Calculated properties

N-doped m-Hf0.5Zr0.5O2 (P21/c), 3.12% of anion sites substituted, with 1.56% compensating O vacancies (0% biaxial strain relative to the polar phase's (111) plane, lowest-energy orientation for this phase, one Hf16Zr16O61N2 SQS cell) was studied in r2SCAN+rVV10 (remark: the monoclinic phase is strongly distorted), where its mean Bader charge on Hf atoms equals 2.71 e, its mean Bader charge on Zr atoms equals 2.68 e, its mean Bader charge on O atoms equals -1.36 e and its mean Bader charge on N atoms equals -1.75 e.
Within rev-vdW-DF2 with HSE06 band edges, a Pb-for-Mg substitution in ordered Mg0.75Cd0.25Te in P-43m (chemically ordered alloy, elemental reservoirs (Δμi = 0 for all species)) (remark: not checked against measurements) is found to have a formation energy with the Fermi level at midgap of 1.94 eV and a favored charge state for the Fermi level at the gap center of 0.00 e.
the water-solvated [Te(C4H4O6)(OH)2] complex (seesaw, singlet, ligand bound by 1 alcohol O and 1 carboxyl O, protonated at alcohol O and carboxyl O; ligand, in any protonation state: L-tartrate) was studied in B3LYP-D4/C-PCM with no outer waters, where its O–H bond length of the H with the most positive partial charge equals 0.983 angstrom, its ZPE equals 314.4 kJ mol⁻¹ and its CN_Te equals 4.
Within rev-vdW-DF2, the band of the O-H stretch of OH bonded to two Al (the higher in wavenumber of 2 such; 3 modes per cell) at the reacting site before the step O-H* + Si(nPr)Cl3 → O-Si(nPr)Cl2* + HCl on hydroxylated (0001) surface of α-Al2O3 at a bridging OH coverage of 15.3 nm⁻² (cell area 1.4 nm²) (remark: such values missed their lab check in r2SCAN+rVV10) is found to have a mean harmonic wavenumber weighted by IR intensity of 3732 cm-1.
Within RPBE + harmonic transition-state theory on rescaled rev-vdW-DF2 geometries and vibrations, N diffusion into the Si/Ti-terminated TiSi(210) surface (axes b < c < a, the most weakly bound atom of an adsorbed layer of 5.1 N atoms/nm² (5 per cell), with the others left on the surface, from its most stable site up to 2.15 Å deep to that 2.15 to 4.3 Å deep) (remark: not checked against measurements) is found to have a decimal logarithm of the rate constant k in reciprocal seconds at 200 °C of -4.3, a decimal logarithm of the rate constant k in reciprocal seconds at 300 °C of -1.3 and a decimal logarithm of the rate constant k in reciprocal seconds at 400 °C of 0.8.
A C atom (in C7H9Ru; bonded to H, 2 C and Ru; one of 4 alike) of the adsorbed product of the step Ru(EtCp)2 → Ru(EtCp)* + EtCp* on Ir(111) (clean surface) (at a coverage of 0.98/nm²) was studied in RPBE ΔSCF on r2SCAN+rVV10 geometries (remark: not checked against measurements; the product may have lower forms), where its core-level C 1s binding-energy shift (relative to C bonded to H, 2 C and Ru in gaseous Ru(EtCp)2, the lower in binding energy of 2 such, after adding the adsorbate-free surface's work function) equals 0.05 eV.
H2F3⁻-mediated Si–N bond breaking in the Si(NHSiH3)2(NH2)-NHSiH3 cluster model of silicon nitride in water (microsolvated by 3 extra waters, 1 mol/L etchant, associative route) was studied in B3LYP-D4/C-PCM (remark: this method missed its lab check; probably overstates the barrier, as another protonated group would leave first; ωB97M-V's Si-N barriers are far below those from measured etch rates), where its ΔG at 25 °C from the lower to the upper of the two points defining the ωB97M-V barrier equals 29.0 kJ mol⁻¹.
Within PW6B95-D3(BJ)//ωB97X-D3(BJ), the addition Nb((CH3)3CN)(N(CH3)2)3(g) + BCl3(g) → Nb(BCl2NC(CH3)3)(N(CH3)2)3Cl(g) (remark: not checked against measurements) is found to have a 298 K enthalpy of the transition structure for elementary step 2 of 2 on the singlet PES relative to infinitely separated reactants of -104.8 kJ mol⁻¹.